{"compound": "tetragonal Ag1 Nb1 O3", "space_group": "P4/mbm, tetragonal", "system": "+1% isotropic strain within the (001) plane", "method": "PBEsol", "strain normal to the (001) plane [%]": -0.435}